According to r2SCAN+rVV10, the etch step *TiCl2 + *O + HF(g) + H2O(g) → *TiCl2-F + *O-H + H2O(g), where F is shared with Ti (HF splitting its H-F bond over TiCl2 and O, with H2O as the proton's relay) on TiO$_2$(110) (rutile, chlorinated, terminal Cl: 2.6 nm⁻², bridging Cl: 2.6 nm⁻²) (site with one Ti initially coordinated to four O (1.83, 1.84, 1.96, 2.01 Å) and two Cl (2.47, 2.50 Å), 1.15 nm² surface cell) (remark: includes the strain of a crowded layer; other bonds change too; sensitive to the slab's thickness; the product isn't quite the equation's) has a ΔZPE of reaction (separated reactants → separated products) of 0.14 eV.

At the r2SCAN+rVV10 level, the reaction Si-O + CH3OH → Si-OCH3 + H-O of one molecule with one Si-O bond in amorphous Si$_{40}$O$_{40}$N$_{18}$C$_{10}$H$_{14}$ cell representing SiOCN with 11 at.% H (site selected as typical, Si–O distance 1.6 Å, first shell of 3 O and 1 C for the attacked Si and 2 Si for the leaving O, Si–O–Si = 120°) (remark: the glass is a bond-switching model; other bonds change too; the attacked bond doesn't fully break) shows a zero-point vibrational energy correction to the reaction energy (isolated molecule and bare glass as reactants) of 0.10 eV.

According to r2SCAN+rVV10, the etch step (*Si)2(*SiCl)SiCl + Cl(g) → Si-Cl-Si, with the radical bridging the two atoms whose bond has parted (Cl• breaking the Si-Si dimer bond; doped with As; As in place of a subsurface Si, two bonds from the site) on (2×1)-reconstructed Si(100) surface with each dimer atom capped by a single Cl (cell area 1.18 nm²) (remark: a state is metallic, and so sensitive to the k-mesh; for very heavy doping, and the dopant's effect is uncertain by about 0.1 eV; without the halogen atom's spin-orbit coupling) has a vibrational zero-point correction to the product energy with respect to the infinitely separated reactants of 0.04 eV.

At the r2SCAN+rVV10 level, the etch step (*Ge)2GeBr2 → the surface without it + GeBr2(g) (GeBr2 leaving; once the site has reacted with 1 HBr) on (2×1)-reconstructed Ge(100) surface with each dimer atom capped by a single H (cell area 1.28 nm²) shows a ZPE correction to the reaction energy, separated products of -0.06 eV.

At the r2SCAN+rVV10 level, the reaction O-SiH2(NEt2)* + OH → O-SiH2(OH)* + NEt2 (ligand's substitution by a radical; following O-H* + SiH2(NEt2)2 → O-SiH2(NEt2)* + HNEt2; the grafted Si is bonded to one O of the surface) on hydroxylated α-cristobalite SiO$_2$(101) with 4.9 single silanols per nm² (1.63 nm² supercell) shows a ΔZPE of reaction (separated reactants → separated products) of 0.03 eV.

According to r2SCAN+rVV10, the etch step (*Si)2(*SiCl)GeCl + H(g) → (*Si)(*SiCl)GeHCl + *Si• (H• breaking the Ge-Si back bond, from the Ge side) on Si$_{0.5}$Ge$_{0.5}$(100)-(2×1):Cl (one Cl per dimer atom) (pre-reaction Ge–Cl 2.16 Å, Ge–Si 2.40/2.41/2.46 Å at the reacting Ge, 2.41 Å bond cleaved, 1.22 nm² in-plane cell) (remark: one random arrangement of the alloy) has a vibrational zero-point correction to the product energy with respect to the infinitely separated reactants of 0.19 eV.

At the r2SCAN+rVV10 level, the etch step *GeBr2 + HBr(g) → *GeBr2-Br + H (on 1 O) (HBr splitting its H-Br bond; once the site has reacted with 2 HBr) on bare rutile GeO2(110) (1.07 nm² cell) (remark: other bonds change too; sensitive to the slab's thickness; the product isn't quite the equation's) shows a vibrational zero-point correction to the product energy with respect to the infinitely separated reactants of 0.14 eV.

According to r2SCAN+rVV10, the etch step (*C)SiF3 + HF(g) → *CH + SiF4(g) (HF breaking the last Si-C back bond; once the site has reacted with 2 HF) on (0001)-oriented 4H-SiC in which every outermost silicon atom carries one hydrogen atom (cell area 0.98 nm²) (remark: may include the relief of strain in an etched pit; on the hexagonally stacked one of this polytype's two terraces; other bonds change too) has a ΔZPE of reaction (isolated reactants to isolated products) of 0.08 eV.